At the HSE06 level, interstitial O near the interface of SiO2 on Si3N4 (1.9 Å into the amorphous SiO2 from interface 1, bonded to 2 Si at charge +2, bonded to 2 Si at charge -2) (remark: one site in one model; shallow levels aren't counted; includes a wider rearrangement of the stack; the defect moves or rebonds away from this site) shows a stable charge with the Fermi level at the VBM of amorphous Si3N4 of 2 e and a stable charge with the Fermi level at the CBM of amorphous Si3N4 of -2 e.